Calculated properties

[r2SCAN+rVV10] tetragonal Ca₂Sb in #139, calculated at 300 K: lattice contribution to the thermal conductivity = 3.9 W/(m K), isotope-pure lattice thermal conductivity (LTC) = 3.9 W/(m K), phonon thermal conductivity κph in grains of size 100 nm = 2.8 W/(m K), lattice thermal diffusivity = 3.0 mm²/s, volumetric specific heat at constant volume = 1.28 MJ/(m³ K), heat-capacity-weighted anharmonic phonon linewidth as a percentage of frequency = 1.5
[DFT (r2SCAN)] monoclinic O₁₂Ru₂Y₅ in #12, calculated at 300 K: lattice contribution to the thermal conductivity = 11 W/(m K), isotope-pure lattice thermal conductivity (LTC) = 11 W/(m K), phonon thermal conductivity κph in grains of size 100 nm = 6.0 W/(m K), lattice thermal diffusivity = 4.3 mm²/s, volumetric specific heat at constant volume = 2.47 MJ/(m³ K), heat-capacity-weighted anharmonic phonon linewidth as a percentage of frequency = 1.4
[DFT (r2SCAN)] post-perovskite CaO₃Ru, calculated at 300 K: lattice contribution to the thermal conductivity = 17 W/(m K), isotope-pure lattice thermal conductivity (LTC) = 17 W/(m K), phonon thermal conductivity κph in grains of size 100 nm = 11 W/(m K), lattice thermal diffusivity = 5.8 mm²/s, volumetric specific heat at constant volume = 2.88 MJ/(m³ K), heat-capacity-weighted anharmonic phonon linewidth as a percentage of frequency = 0.96
[r2SCAN+rVV10] cubic Au₃Bi₄Sm₃ in #220, calculated at 600 K: lattice contribution to the thermal conductivity = 0.73 W/(m K), isotope-pure lattice thermal conductivity (LTC) = 0.76 W/(m K), phonon thermal conductivity κph in grains of size 100 nm = 0.58 W/(m K), lattice thermal diffusivity = 0.46 mm²/s, volumetric specific heat at constant volume = 1.58 MJ/(m³ K), heat-capacity-weighted anharmonic phonon linewidth as a percentage of frequency = 3.5